With r2SCAN ΔSCF on r2SCAN+rVV10 geometries, we obtain for a surface Hf atom (bonded to 5 O, and to F of the adsorbate; 1.4 Å below the adsorbate-free surface's top heavy atom) beside intact adsorbed CHF3 on bare monoclinic HfO2(001) (coverage 0.95 per nm²) (remark: its lab check passed, but had no case like this; the surface is metastable, as it has a lower form; a bond of the surface opens; less sure for a transition metal in a compound) a Hf 4f7/2 CLS relative to the substrate component of 0.28 eV, a Hf 4f7/2 initial-state shift vs. the substrate line of 0.07 eV and a screening component of the substrate-referenced hafnium 4f7/2 binding-energy shift of 0.21 eV.